Computed values

r2SCAN with semicore states predicts that a Zn atom (bonded to 5 O at 1.99 to 2.29 Å) in low-density a-InGaZnO4 model with ρ = 5.24 g·cm⁻³ (defect-free, quenched sample 5) (remark: such values missed their lab check; a learned potential made the glass) has a C_Q(⁶⁷Zn) of 19.0 MHz.